Q: What does DFT-PBE give for the (100) facet of PtCdPb (P4/nmm) (9.5 Å film) (remark: doubtful: the k-mesh, or the interpolation on it, may be too coarse)?
A: The density of states at the Fermi level is 0.469 states/eV per atom.

Task: estimate the DFT-r2SCAN result for the (100) facet of PtNiGeSi (Pmn2<sub>1</sub>) (10.7 Å film).
Answer: density of states at the Fermi level 0.302 states/eV per atom

Task: estimate the optB88-vdW result for a two-dimensional crystal of ordered W<sub>0.5</sub>Mo<sub>0.5</sub>Te<sub>2</sub> (Pm) (1 layer).
Answer: density of states at the Fermi level 0.195 states/eV per atom

Q: What does DFT (LDA) give for RuCo<sub>2</sub> (P-3m1) (remark: not the ground state)?
A: The density of states at the Fermi level is 1.439 states/eV per atom, the mean Fermi velocity is 3.284 10⁵ m/s, the spin polarisation near the Fermi level is -16.99 % and the largest spin moment on one atom is 1.189 μB.

Task: estimate the DFT-PBE result for a sheet of TaMoSe4 (Cm) (1 layer).
Answer: density of states at the Fermi level 0.548 states/eV per atom

Q: What does DFT-PBEsol give for the (110) facet of cobalt (Co) (Fm-3m) (13.7 Å film)?
A: The density of states at the Fermi level is 1.216 states/eV per atom, the spin polarisation near the Fermi level is -70.24 % and the largest spin moment on one atom is 1.892 μB.

Task: estimate the DFT-PBE result for the (110) facet of epsilon-FeSi-type nickel monosilicide (9.5 Å film).
Answer: density of states at the Fermi level 0.389 states/eV per atom

Q: What does r2SCAN+rVV10 give for a two-dimensional crystal of TaSnSe<sub>4</sub> (P2/m) (2 layers)?
A: The density of states at the Fermi level is 0.423 states/eV per atom.

Task: estimate the DFT-PBE result for Ag (Fm-3m).
Answer: density of states at the Fermi level 0.277 states/eV per atom and mean Fermi velocity 14.05 10⁵ m/s

Task: estimate the DFT-r2SCAN result for RuCoGa<sub>2</sub> (P4/mmm).
Answer: density of states at the Fermi level 0.433 states/eV per atom and mean Fermi velocity 4.674 10⁵ m/s

Task: estimate the DFT (LDA) result for the (110) facet of ScTaRu<sub>2</sub> (Fm-3m) (4.4 Å film) (remark: doubtful).
Answer: density of states at the Fermi level 0.490 states/eV per atom

Q: What does DFT-r2SCAN give for the (001) surface of Ca2InN (Cmcm) (5.0 Å film) (remark: doubtful)?
A: The density of states at the Fermi level is 0.423 states/eV per atom.

Q: What does DFT-PBEsol give for the (110) facet of In<sub>3</sub>AsP<sub>2</sub> (P4mm) (8.5 Å film)?
A: The density of states at the Fermi level is 0.378 states/eV per atom.

Task: estimate the DFT-PBEsol result for the (010) surface of Pt2GeSi (P21/m) (7.3 Å film) (remark: doubtful).
Answer: density of states at the Fermi level 0.352 states/eV per atom

Task: estimate the DFT-PBEsol result for CsCl-type MgSc.
Answer: density of states at the Fermi level 1.328 states/eV per atom and mean Fermi velocity 3.116 10⁵ m/s

Q: What does DFT-r2SCAN give for the (11-20) facet of ScNbC<sub>2</sub> (R-3m) (6.4 Å film)?
A: The density of states at the Fermi level is 0.122 states/eV per atom.

Q: What does PBE+D3(BJ) give for a two-dimensional crystal of FeNbSe<sub>4</sub> (Cm) (1 layer)?
A: The density of states at the Fermi level is 0.279 states/eV per atom.

Task: estimate the r2SCAN+rVV10 result for Ni2GeSi (Pmc21).
Answer: density of states at the Fermi level 0.277 states/eV per atom

Q: What does DFT-r2SCAN give for VSeTe (P-3m1)?
A: The density of states at the Fermi level is 0.161 states/eV per atom, the spin polarisation near the Fermi level is 5.65 % and the largest spin moment on one atom is 1.085 μB.

Q: What does DFT-PBEsol give for the (010) facet of PtNiSi<sub>2</sub> (Pmn2<sub>1</sub>) (10.8 Å film)?
A: The density of states at the Fermi level is 0.290 states/eV per atom.

Q: What does DFT-PBE give for the (11-20) facet of TiCrSe<sub>2</sub> (P-3m1) (5.4 Å film)?
A: The density of states at the Fermi level is 0.359 states/eV per atom, the spin polarisation near the Fermi level is 59.23 % and the largest spin moment on one atom is 3.834 μB.

Q: What does DFT-PBEsol give for the (010) facet of FeTi<sub>2</sub>S<sub>2</sub>Se<sub>2</sub> (C2/m) (8.4 Å film) (remark: doubtful)?
A: The density of states at the Fermi level is 0.752 states/eV per atom.

Task: estimate the DFT-PBE result for the (110) facet of MgTiAgTl (F-43m) (7.2 Å film) (remark: doubtful).
Answer: density of states at the Fermi level 0.760 states/eV per atom

Task: estimate the DFT-r2SCAN result for a (110) thin film of germanium diselenide (GeSe<sub>2</sub>) (about 7 Å thick, with S for the outermost Se).
Answer: density of states at the Fermi level 0.329 states/eV per atom